Computed values

Calculations on anatase TiO₂ co-doped with 1 Gd and 1 Ta on Ti sites per 8 formula units (minimum-energy configuration among those examined, symmetry P1, at zero applied stress, ideal anatase axes ordered a ≤ b) with DFT-LDA (remark: not checked against measurements; includes local shifts around the defects) yield a mean polar displacement of Ti along a of 0.019 Å, a mean polar displacement of Ti along b of 0.010 Å and a mean polar displacement of Ti along c of 0.065 Å.
Calculations on a perovskite-type SrTiO₃/LaAlO₃ superlattice with (111) interfaces (alternating 3 and 1 cation layers, stress-free, space group P1, pseudocubic axes with a ≤ b ≤ c) with r2SCAN+rVV10 (remark: not checked against measurements; omits the quantum motion that keeps real SrTiO3 non-polar) yield a mean polar displacement of Ti along a of 0.024 Å, a mean polar displacement of Ti along b of 0.022 Å and a mean polar displacement of Ti along c of 0.022 Å.
Calculations on perovskite-type SrTiO₃ in which hafnium replaces 1 of the titanium atoms in 4 formula units (coherently strained (001) film, biaxial ε∥ = +3%, P2 symmetry, referred to pseudocubic axes with b ≥ a) with DFT-LDA (remark: not checked against measurements; for one orientation of the dopants; its symmetry isn't settled; omits the quantum motion that keeps real SrTiO3 non-polar; includes local shifts around the defects) yield a mean polar displacement of Ti along a of 0.130 Å, a mean polar displacement of Ti along b of 0.130 Å and a mean polar displacement of Ti along c of 0.000 Å.
Calculations on Ruddlesden-Popper-type Sr₃Ti₂O₇ ((001) film at +1% biaxial strain, space group Fmm2, the ideal Ruddlesden-Popper cell's axes a ≤ b) with DFT (PBEsol) (remark: not checked against measurements; functionals disagree on whether it's polar; its symmetry isn't settled) yield a mean polar displacement of Ti along a of 0.027 Å, a mean polar displacement of Ti along b of 0.027 Å and a mean polar displacement of Ti along c of 0.000 Å.
Calculations on Sc-doped anatase TiO₂ with 2 Sc substituting for Ti and 1 oxygen vacancy per 8 formula units (minimum-energy configuration among those examined, symmetry P1, at zero applied stress, ideal anatase axes ordered a ≤ b) with DFT (PBEsol) (remark: not checked against measurements; the anatase cell is probably only metastable; the anatase cell is partly reconstructed; an anion lies between two sites, so this means little; includes local shifts around the defects) yield a mean polar displacement of Ti along a of 0.043 Å, a mean polar displacement of Ti along b of 0.012 Å, a mean polar displacement of Ti along c of 0.049 Å and an ionic polarization from formal charges of 7.7 μC/cm².
Calculations on SrTiO₃ perovskite ((111) film clamped to the lattice of SrRuO3, space group Cc, pseudocubic axes a ≤ b ≤ c) with r2SCAN+rVV10 (remark: not checked against measurements; functionals disagree on whether it's polar; omits the quantum motion that keeps real SrTiO3 non-polar) yield a mean polar displacement of Ti along a of 0.040 Å, a mean polar displacement of Ti along b of 0.039 Å and a mean polar displacement of Ti along c of 0.039 Å.
With DFT (PBEsol), we obtain for rutile TiO2 with 1 Sn for Ti in 8 formula units ((101) film clamped to the lattice of RuO2, space group P1, the ideal rutile cell's axes) (remark: not checked against measurements; functionals disagree on whether it's polar; for one orientation of the dopants; undoped rutile TiO2 comes out much too soft; includes local shifts around the defects) a mean polar displacement of Ti along a of 0.029 Å, a mean polar displacement of Ti along b of 0.019 Å and a mean polar displacement of Ti along c of 0.013 Å.
With DFT-LDA, we obtain for oxygen-deficient Gd-doped rutile TiO₂ (2 Ti-site Gd and 1 O vacancy in 12 f.u.) (lowest-energy configuration found, relaxed to zero stress, space group P1, parent rutile axes with a ≤ b) (remark: not checked against measurements; the rutile cell is partly reconstructed; the rutile cell can't hold a distortion that may lower it; undoped rutile TiO2 comes out much too soft; includes local shifts around the defects) a mean polar displacement of Ti along a of 0.029 Å, a mean polar displacement of Ti along b of 0.053 Å and a mean polar displacement of Ti along c of 0.040 Å.
With r2SCAN+rVV10, we obtain for La/Al co-substituted Sr₃Ti₂O₇ (Ruddlesden-Popper phase, 1 La replacing Sr and 1 Al replacing Ti in 2 f.u.) (lowest arrangement found, stress-free, space group Amm2, the ideal Ruddlesden-Popper cell's axes a ≤ b) (remark: not checked against measurements; functionals disagree on whether it's polar; includes local shifts around the defects) a mean polar displacement of Ti along a of 0.000 Å, a mean polar displacement of Ti along b of 0.000 Å, a mean polar displacement of Ti along c of 0.003 Å and an ionic polarization from formal charges of 0.3 μC/cm².
Calculations on rutile TiO₂ ((100) film clamped to the lattice of RhO2, space group Pnn2, the ideal rutile cell's axes) with DFT (PBEsol) (remark: not checked against measurements; undoped rutile TiO2 comes out much too soft) yield a mean polar displacement of Ti along a of 0.000 Å, a mean polar displacement of Ti along b of 0.000 Å and a mean polar displacement of Ti along c of 0.170 Å.
With DFT (PBEsol), we obtain for perovskite-type SrTiO₃ in which barium replaces 4 of the strontium atoms in 8 formula units (one quasi-random cell, (001) film at -2% biaxial strain, space group P42mc, pseudocubic axes a ≤ b) (remark: not checked against measurements; for one orientation of the dopants; omits the quantum motion that keeps real SrTiO3 non-polar; includes local shifts around the defects) a mean polar displacement of Ti along a of 0.000 Å, a mean polar displacement of Ti along b of 0.000 Å and a mean polar displacement of Ti along c of 0.184 Å.
With DFT (PBEsol), we obtain for a perovskite-type SrTiO₃/LaScO₃ superlattice with (111) interfaces (alternating 3 and 1 cation layers, stress-free, space group P1, pseudocubic axes with a ≤ b ≤ c) (remark: not checked against measurements; omits the quantum motion that keeps real SrTiO3 non-polar) a mean polar displacement of Ti along a of 0.041 Å, a mean polar displacement of Ti along b of 0.038 Å and a mean polar displacement of Ti along c of 0.037 Å.
Calculations on perovskite SrTiO3 with 1 Zr for Ti in 4 formula units ((001) film at -1% biaxial strain, space group P1, pseudocubic axes a ≤ b) with DFT (PBEsol) (remark: not checked against measurements; for one orientation of the dopants; its symmetry isn't settled; omits the quantum motion that keeps real SrTiO3 non-polar; includes local shifts around the defects) yield a mean polar displacement of Ti along a of 0.028 Å, a mean polar displacement of Ti along b of 0.026 Å and a mean polar displacement of Ti along c of 0.096 Å.
Calculations on anatase TiO2 with 1 La for Ti and 1 Cl for O in 8 formula units (lowest arrangement found, stress-free, space group Cm, the ideal anatase cell's axes a ≤ b) with r2SCAN+rVV10 (remark: not checked against measurements; the anatase cell is partly reconstructed; its symmetry isn't settled; includes local shifts around the defects) yield a mean polar displacement of Ti along a of 0.000 Å, a mean polar displacement of Ti along b of 0.125 Å, a mean polar displacement of Ti along c of 0.081 Å and an ionic polarization from formal charges of 24.5 μC/cm².
Calculations on a (110) superlattice of rutile TiO2 and SnO2 (1 and 1 cation planes in turn, stress-free, space group Pm, the ideal rutile cell's axes a ≤ b) with r2SCAN+rVV10 (remark: not checked against measurements; undoped rutile TiO2 comes out much too soft) yield a mean polar displacement of Ti along a of 0.124 Å, a mean polar displacement of Ti along b of 0.124 Å and a mean polar displacement of Ti along c of 0.043 Å.
With r2SCAN+rVV10, we obtain for rutile TiO₂ with 1 Ti replaced by Sc and 1 interstitial hydrogen in a supercell of 8 formula units (lowest-energy configuration found, relaxed to zero stress, space group P1, parent rutile axes with a ≤ b) (remark: not checked against measurements; undoped rutile TiO2 comes out much too soft; includes local shifts around the defects) a mean polar displacement of Ti along a of 0.053 Å, a mean polar displacement of Ti along b of 0.011 Å, a mean polar displacement of Ti along c of 0.001 Å and an ionic polarization from formal charges of 9.4 μC/cm².
With DFT (PBEsol), we obtain for an anatase cell of 8 TiO₂ units with 1 of its titanium atoms replaced by tin ((101) film at +2% biaxial strain, space group Cm, the ideal anatase cell's axes) (remark: not checked against measurements; includes local shifts around the defects) a mean polar displacement of Ti along a of 0.005 Å, a mean polar displacement of Ti along b of 0.000 Å, a mean polar displacement of Ti along c of 0.005 Å and an ionic polarization from formal charges of 1.1 μC/cm².
With DFT-LDA, we obtain for V/N co-substituted rutile TiO₂ (1 Ti-site V and 1 O-site N per 8 f.u.) (space group Cm, lowest-energy configuration sampled, fully relaxed at zero pressure, a ≤ b in the parent rutile frame) (remark: not checked against measurements; undoped rutile TiO2 comes out much too soft; includes local shifts around the defects) a mean polar displacement of Ti along a of 0.002 Å, a mean polar displacement of Ti along b of 0.002 Å and a mean polar displacement of Ti along c of 0.064 Å.
Calculations on Ca-substituted Ruddlesden-Popper Sr₃Ti₂O₇ (4 Ca on Sr sites per 2 f.u.) (lowest arrangement found, stress-free, space group Cmc21, the ideal Ruddlesden-Popper cell's axes a ≤ b) with r2SCAN+rVV10 (remark: not checked against measurements; includes local shifts around the defects) yield a mean polar displacement of Ti along a of 0.033 Å, a mean polar displacement of Ti along b of 0.033 Å and a mean polar displacement of Ti along c of 0.000 Å.
With r2SCAN+rVV10, we obtain for La/Cl co-substituted rutile TiO₂ (2 Ti-site La and 2 O-site Cl per 8 f.u.) (lowest-energy configuration found, relaxed to zero stress, space group P1, parent rutile axes with a ≤ b) (remark: not checked against measurements; the rutile cell is probably only metastable; the rutile cell is partly reconstructed; undoped rutile TiO2 comes out much too soft; includes local shifts around the defects) a mean polar displacement of Ti along a of 0.076 Å, a mean polar displacement of Ti along b of 0.076 Å, a mean polar displacement of Ti along c of 0.096 Å and an ionic polarization from formal charges of 17.4 μC/cm².
With DFT (PBEsol), we obtain for W/N co-substituted rutile TiO₂ (1 Ti-site W and 2 O-site N per 8 f.u.) (space group Cm, lowest-energy configuration sampled, fully relaxed at zero pressure, a ≤ b in the parent rutile frame) (remark: not checked against measurements; undoped rutile TiO2 comes out much too soft; includes local shifts around the defects) a mean polar displacement of Ti along a of 0.024 Å, a mean polar displacement of Ti along b of 0.024 Å and a mean polar displacement of Ti along c of 0.076 Å.
With DFT (PBEsol), we obtain for a superlattice of alternating rutile TiO₂ and ZrO₂ layers in the (001) orientation (1 and 1 cation planes in turn, stress-free, space group Cmc21, the ideal rutile cell's axes a ≤ b) (remark: not checked against measurements; undoped rutile TiO2 comes out much too soft) a mean polar displacement of Ti along a of 0.000 Å, a mean polar displacement of Ti along b of 0.000 Å and a mean polar displacement of Ti along c of 0.239 Å.
Calculations on a perovskite-type SrTiO₃/SrHfO₃ superlattice with (110) interfaces (1/1 periodicity in cation planes, mechanically free, P21 space group, pseudocubic axes chosen so that a ≤ b) with DFT-LDA (remark: not checked against measurements; omits the quantum motion that keeps real SrTiO3 non-polar) yield a mean polar displacement of Ti along a of 0.000 Å, a mean polar displacement of Ti along b of 0.000 Å and a mean polar displacement of Ti along c of 0.173 Å.
With r2SCAN+rVV10, we obtain for perovskite CaTiO₃ with 1 Ti replaced by Sc and 1 O by F in a supercell of 8 formula units (zero-stress geometry in P1, lowest-energy atomic arrangement found, axes chosen so that apc ≤ bpc ≤ cpc) (remark: not checked against measurements; functionals disagree on how polar it is; includes local shifts around the defects) a mean polar displacement of Ti along a of 0.023 Å, a mean polar displacement of Ti along b of 0.022 Å and a mean polar displacement of Ti along c of 0.020 Å.
Calculations on lanthanum-doped TiO₂ anatase with interstitial hydrogen (1 La in place of Ti and 1 H_int in 16 formula units) (most favorable arrangement found, cell and ions relaxed, space group Pm, axes referred to ideal anatase, a ≤ b) with DFT-LDA (remark: not checked against measurements; includes local shifts around the defects) yield a mean polar displacement of Ti along a of 0.007 Å, a mean polar displacement of Ti along b of 0.000 Å, a mean polar displacement of Ti along c of 0.023 Å and an ionic polarization from formal charges of 5.5 μC/cm².
With DFT (PBEsol), we obtain for rutile TiO2 with 2 Al for Ti and 1 O vacancy in 8 formula units (one quasi-random cell, stress-free, space group Cm, the ideal rutile cell's axes a ≤ b) (remark: not checked against measurements; undoped rutile TiO2 comes out much too soft; includes local shifts around the defects) a mean polar displacement of Ti along a of 0.074 Å, a mean polar displacement of Ti along b of 0.074 Å, a mean polar displacement of Ti along c of 0.008 Å and an ionic polarization from formal charges of 9.2 μC/cm².
Calculations on perovskite CaTiO₃ with 4 Ca replaced by La and 4 Ti by Al in a supercell of 8 formula units (one SQS realization, zero-stress geometry, s.g. P1, a ≤ b ≤ c in pseudocubic notation) with DFT (PBEsol) (remark: not checked against measurements; the perovskite cell's tilts and polarity may come from its cation order; includes local shifts around the defects) yield a mean polar displacement of Ti along a of 0.000 Å, a mean polar displacement of Ti along b of 0.025 Å and a mean polar displacement of Ti along c of 0.016 Å.
With DFT-LDA, we obtain for perovskite SrTiO3 with 4 Ca for Sr in 8 formula units (one quasi-random cell, (110) film at +2% biaxial strain, space group P1, pseudocubic axes a ≤ b) (remark: not checked against measurements; the perovskite cell's tilts and polarity may come from its cation order; for one orientation of the dopants; omits the quantum motion that keeps real SrTiO3 non-polar; includes local shifts around the defects) a mean polar displacement of Ti along a of 0.042 Å, a mean polar displacement of Ti along b of 0.140 Å and a mean polar displacement of Ti along c of 0.044 Å.
Calculations on perovskite CaTiO₃ with 2 La substituting for Ca and 1 Ca vacancy per 8 formula units (lowest arrangement found, stress-free, space group Pmm2, pseudocubic axes a ≤ b ≤ c) with DFT-LDA (remark: not checked against measurements; the perovskite cell's tilts and polarity may come from its cation order; includes local shifts around the defects) yield a mean polar displacement of Ti along a of 0.000 Å, a mean polar displacement of Ti along b of 0.000 Å and a mean polar displacement of Ti along c of 0.127 Å.
With DFT (PBEsol), we obtain for SrTiO₃ perovskite ((001) film at 0% biaxial strain, space group Cc, pseudocubic axes a ≤ b) (remark: not checked against measurements; functionals disagree on how polar it is; its symmetry isn't settled; omits the quantum motion that keeps real SrTiO3 non-polar) a mean polar displacement of Ti along a of 0.053 Å, a mean polar displacement of Ti along b of 0.052 Å and a mean polar displacement of Ti along c of 0.051 Å.
Calculations on rutile TiO2 with 1 Ba for Ti and 1 O vacancy in 16 formula units (lowest arrangement found, stress-free, space group P1, the ideal rutile cell's axes a ≤ b) with DFT-LDA (remark: not checked against measurements; the rutile cell is partly reconstructed; the rutile cell can't hold a distortion that may lower it; undoped rutile TiO2 comes out much too soft; includes local shifts around the defects) yield a mean polar displacement of Ti along a of 0.157 Å, a mean polar displacement of Ti along b of 0.035 Å and a mean polar displacement of Ti along c of 0.037 Å.
With DFT (PBEsol), we obtain for Al/F co-substituted rutile TiO₂ (1 Ti-site Al and 1 O-site F per 8 f.u.) (lowest-energy configuration found, (110) film epitaxially strained to RuO₂, space group Cm, axes of the ideal rutile cell with a ≤ b) (remark: not checked against measurements; undoped rutile TiO2 comes out much too soft; includes local shifts around the defects) a mean polar displacement of Ti along a of 0.013 Å, a mean polar displacement of Ti along b of 0.013 Å and a mean polar displacement of Ti along c of 0.153 Å.